Computed values

r²SCAN run on VCrS3 [P21/m, #11] finished: calculated density = 3.79 g/cm3, energy above the lowest-energy combination of other phases = 11 meV per atom, cohesive energy of the solid = 4.53 eV per atom
the RPA on formation and cohesion (on r2SCAN's orbitals) run on ilmenite SnCdO3 [R-3, #148] (remark: from white Sn) finished: formation energy E_f at the RPA level = -1.70 eV per atom
r2SCAN+rVV10 run on Ca2SrP2 [P-3m1, #164] finished: calculated density = 2.69 g/cm3, energy above the lowest-energy combination of other phases = -39 meV per atom, cohesive energy of the solid = 4.04 eV per atom
r²SCAN run on Zr2PbC [P63/mmc] finished: calculated density = 8.93 g/cm3, energy above the lowest-energy combination of other phases = -37 meV per atom, cohesive energy of the solid = 6.25 eV per atom, D(EF) = 0.41 per eV per atom; vs observed: density 9.2 g/cm³ (M2AX (211 MAX phase), theoretical density from lattice parameters)
r2SCAN+rVV10 run on GeP2S6 [R3, #146] finished: calculated density = 2.84 g/cm3, energy above the lowest-energy combination of other phases = 14 meV per atom, cohesive energy of the solid = 3.55 eV per atom
diffusion Monte Carlo on cohesion (with LDA's fixed nodes, against r2SCAN) run on rock-salt CaTe finished: cohesive energy correction ΔE_coh from diffusion quantum Monte Carlo = -0.05 eV per atom
HSE run on SrOHF [Pmn21, #31] finished: theoretical smallest valence-to-conduction band separation at the same k-point = 6.45 eV
r2SCAN+U run on FeLi4SbO6 (10-1) surface [C2, #5] finished: surface energy γ = 0.95 J m⁻²
r2SCAN+U run on MnSb2O6 [P321, #150] finished: heat of formation = -1.79 eV per atom
r²SCAN run on SnGa2CdAs4 [I-42m, #121] finished: volume = 25.4 Å³ per atom
AFQMC on cohesion (with the RPA's size correction) run on xenotime YPO4 [I41/amd, #141] finished: AFQMC atomization energy per atom = 6.48 eV per atom, correlation share of E_coh = 32 %
r²SCAN run on LiH [Fm-3m, #225] finished: theoretical VBM–CBM gap = 3.63 eV